Computed values

Q: What does DFT (r2SCAN) give for Hf5N2 (C2/c)?
A: The degree of elongation of the equilibrium particle shape is 1.1, the flatness of the equilibrium crystal shape is 1.02, the largest {hkl} Wulff area fraction is 27.2 %, the average surface energy of the equilibrium crystal shape is 2.13 J/m2, the ΔE$_f$ (5 nm particle) is -0.880 eV/atom and the Wadell sphericity of the Wulff polyhedron is 0.94.

Q: What does r2SCAN+rVV10 give for Y5Bi4Te (I4/m)?
A: The degree of elongation of the equilibrium particle shape is 1, the flatness of the equilibrium crystal shape is 1.002, the largest {hkl} Wulff area fraction is 67 %, the average surface energy of the equilibrium crystal shape is 0.65 J/m2, the ΔE$_f$ (5 nm particle) is -1.063 eV/atom and the Wadell sphericity of the Wulff polyhedron is 0.81.